Computed values

- Pt single adatom on wurtzite-structure ZnO (10-10), no adsorbates: transition-state theory on rev-vdW-DF2 with r2SCAN+rVV10's prefactor (remark: the same calculation in r2SCAN+rVV10 missed its lab check on barriers; the adatom is metastable, as it's lower once it enters or rearranges the surface) Γ$_{hop}$ per path in the second easiest direction at 25 °C 2.4e-10 s⁻¹, Γ$_{hop}$ per path in the second easiest direction at 100 °C 6.3e-06 s⁻¹, Γ$_{hop}$ per path in the second easiest direction at 250 °C 0.69 s⁻¹, Γ$_{hop}$ per path in the second easiest direction at 400 °C 430 s⁻¹
- ordered Hf$_{0.5}$Zr$_{0.5}$O$_2$ [Pc], defect pair of an O self-interstitial and a W-for-Hf substitution, polar orthorhombic phase, Hf and Zr in alternate (001) planes, charge -2, spin 1, about C1 symmetry, nucleus: Hf with 8 O at 2.07 to 2.35 Å, 3.5 Å from the atom with the most spin: HSE ∫(ρ↑ − ρ↓) dV over the atom's Voronoi cell 0.009 electrons, s-orbital spin population in the atom's PAW sphere 0.001 electrons, net p-electron spin within the atom's projector augmented-wave sphere 0.001 electrons, N$_d$↑ − N$_d$↓ in the atom's PAW sphere 0.007 electrons
- t-phase Hf$_{0.5}$Zr$_{0.5}$O$_2$ (P42/nmc) anion-doped with Se on 1.56% of the anion sublattice, 0 GPa, Hf$_{16}$Zr$_{16}$O$_{63}$Se quasirandom supercell, single configuration: HSE06 on r2SCAN+rVV10 geometries (remark: the same calculation in r2SCAN+rVV10 missed its lab check; the tetragonal cell is distorted, and is tetragonal only on average) energy referenced to the polar Pca21 structure 48.2 meV per formula unit
- Si, substitutional Sr atom, defect charge +1, spin moment 1 μ$_B$, off-site Sr configuration, n$_{def}$ = 1×10²⁰ cm⁻³, scattering by free carriers excluded: HSE06 (partly with r2SCAN force constants) + T-matrix and Boltzmann transport (remark: the same calculation in r2SCAN missed its lab check on dopants that give free carriers; leaves out scattering by the defect's spin or reorientation; rough, as its spin state depends on the k-points; rough, as an atom is too loosely held to be harmonic) average phonon-defect scattering rate at 1 THz due to force-constant changes only 0.59 ns⁻¹, average phonon-defect scattering rate at 1.5 THz due to force-constant changes only 19 ns⁻¹, average phonon-defect scattering rate at 2 THz due to force-constant changes only 190 ns⁻¹, average phonon-defect scattering rate at 3 THz due to force-constant changes only 150 ns⁻¹, average phonon-defect scattering rate at 4 THz due to force-constant changes only 190 ns⁻¹, average phonon-defect scattering rate at 6 THz due to force-constant changes only 200 ns⁻¹
- amorphous multicomponent oxide with In, Ga and Zn cations in a mole ratio of 1:1:4, Ga atom (bonded to 5 O at 1.87 to 2.15 Å), pristine, quenched model 6: HSE06 on r2SCAN geometries (remark: such values missed their lab check; a learned potential made the glass) ⁷¹Ga quadrupolar coupling constant C_Q 12.1 MHz
- the reaction Cu(hfac)(vtms)* → Cu(CF3C(O)CC(CF3)O)(vtms)* + H* on Cu(111), hfac: hexafluoroacetylacetonate, vtms: vinyltrimethylsilane, SiC5H12: optB88-vdW//rev-vdW-DF2 (remark: this method puts whole depositions too far uphill) ΔE of reaction with adsorbates at infinite separation 0.61 eV
- α-Al2O3 [R-3c], Zn on Al's site next to Zn on Al's site, charge 0, spin 1, about Ci symmetry, nucleus: O with 2 Al at 1.85 to 1.94 Å and 2 Zn at 1.98 to 2.16 Å, with the most spin, mean of 2 alike: HSE (remark: HSE06, which gave the structure, may spread the hole too far) principal component of A(¹⁷O) with the smallest absolute value 27.3 MHz, intermediate-magnitude principal value of the ¹⁷O hyperfine tensor 28.5 MHz, largest-magnitude principal value of the ¹⁷O hyperfine tensor -116 MHz, core-polarisation term of the isotropic ¹⁷O HFCC 40.8 MHz
- 4-atom Co nanocluster on a bare rutile TiO$_2$(110) support, best structure from the search, no reaction with the substrate: HSE06+D3(BJ)//r2SCAN+rVV10 (remark: the same calculation in r2SCAN+rVV10 missed its lab check; another search's cluster is lower in this method; the program warned about an electronic state; depends on the slab's thickness) mean adsorption energy per atom relative to free atoms (positive = exothermic) 2.33 eV
- monoclinic HfO2(001) between Ti3AlC(001) electrodes, added O atom (bonded to 1 Al at 1.86 Å and 2 Hf at 2.02 to 2.20 Å; 1.9 Å into the monoclinic HfO2(001) from the electrode's outer plane) at interstitial O (1.9 Å into the monoclinic HfO2(001) from the electrode's outer plane) in a stack: r2SCAN ΔSCF (remark: atoms' shifts narrowly missed their lab check; one small model of the interface; the stack's own moments are left out; the shift's zero is unsure by a few tenths of an eV) O 1s core-level shift relative to the mean binding energy 3 to 5.5 Å from the metal in defect-free monoclinic HfO$_2$(001) -0.85 eV
- unpassivated ZrN(100) surface, etch step *NH + HF(g) → F (on 1 Zr) + *NH-H (HF splitting its H-F bond; once the site has reacted with 1 HF), 1.36 nm² surface cell: r2SCAN+rVV10 q$_{Bader}$(Zr, reacting atom) at the TS 1.90 e, q$_{Bader}$(N, reacting atom) at the TS -1.63 e, q$_{Bader}$(F, reacting atom) at the TS -0.78 e, q$_{Bader}$(H, reacting atom) at the TS 0.70 e
- ligand-exchange equilibrium [NbO(H$_3$SiO$_4$)(OH)$_2$(H$_2$O)$_2$] + H$_4$SiO$_4$ ⇌ [NbO(H$_3$SiO$_4$)$_2$(OH)(H$_2$O)$_2$] + H$_2$O in water, ligand, in any protonation state: silicate: PBE0-D3(BJ)/SMD//B3LYP-D4 with 12 explicit outer waters (remark: not checked against measurements, and ωB97M-V/SMD's mean absolute error on binding constants is 2.5 log units) log K at 25 °C 3.4
- bare Si0.5Ge0.5(100), with buckled dimers (p(2×2)), surface Ge atom (bonded to 3 Si, and to Si of the adsorbate; 0.5 Å below the adsorbate-free surface's top heavy atom) beside reacted SiCl4 (split into Cl3Si (on Ge) and Cl (on Si)), coverage 0.82 per nm²: PBEsol ΔSCF on r2SCAN+rVV10 geometries (remark: its lab check passed, but had no case like this; one random arrangement of the alloy; a 3p hole stands in for the 3d one; other products may be lower) E$_B$(Ge 3d5/2) (adsorbate-free surface E$_{vac}$ = 0, calibrated to one experimental line) 34.11 eV, germanium 3d5/2 core-electron binding energy shift (ΔCEBE) from the same level in the substrate 0.19 eV
- cubic CoSi [P2$_1$3], freestanding 1.75 nm thick membrane with (100) surface orientation, made, 32 atomic planes, top and bottom Co/Si-terminated and truncated 0.87 Å above the next Co/Si plane, ordered N adatoms on the top face at a coverage of 5.2 nm⁻², 300 K, in-plane transport along the less conducting <100> axis: r²SCAN (remark: not checked against measurements; magnetic here, unlike the bulk, perhaps spuriously; functionals differ widely on its moments) ballistic electrical conductance per unit transverse length 2.98 G₀/nm, Sharvin conductance per unit area 0.132 ×10¹⁵ S/m², area-normalized ballistic conductance relative to bulk 2.00, σ/σ$_{bulk}$ (same constant τ) 1.74, percentage of ballistic conductance carried by majority-spin electrons 44 %, ballistic conductance ratio G/G$_{clean}$ (same crystallographic direction) 0.915
- InP, defect pair of an O-for-P substitution and an O-for-P substitution, charge +1, spin 1/2, about Cs symmetry, nucleus: P with 4 In at 2.55 to 2.62 Å, 2.62 Å from the atom with the most spin, mean of 2 alike: r2SCAN on HSE06 geometries (remark: this charge is never the stable one) ∫(ρ↑ − ρ↓) dV over the atom's Voronoi cell 0.111 electrons
- bare (010) surface of NiSi (space group Pnma, b < a and b < c), C atom (bonded to H, 2 C and Hf; one of 5 alike) of intact adsorbed HfCp(NMe2)3, 0.44 nm⁻² coverage: r2SCAN+rVV10 (remark: the thin slab distorts; the surface is metastable, as it has a lower form) r(C-H) 1.08 Å, interatomic distance between bonded C atoms 1.41 Å, r(C-Hf) 2.54 Å, height above the topmost non-hydrogen atom of the adsorbate-free surface 5.5 Å
- orthorhombic IrSi [Pnma], P$_{i}$ migration, parallel to [010], the direction of highest diffusivity, in P2 gas at 1 bar, treated as a dilute solid solution with no compound phases, at equilibrium P replaces one Si and pushes it off its site: r2SCAN+rVV10 + harmonic transition-state theory on rescaled r2SCAN geometries and vibrations (remark: not checked against measurements; the lowest interstitial has a host atom off its site, which may take a high barrier to reach; in the undisturbed crystal it would dissolve less, bind to vacancies more strongly and perhaps move faster; one saddle of the network is mostly a move of host atoms, with an assumed prefactor; one hop wasn't confirmed by a DFT saddle, so a barrier may be higher) log₁₀[Φ/(atoms m⁻¹ s⁻¹)] at 100 °C -12.9, log₁₀[Φ/(atoms m⁻¹ s⁻¹)] at 400 °C 0.5, log₁₀[Φ/(atoms m⁻¹ s⁻¹)] at 800 °C 6.7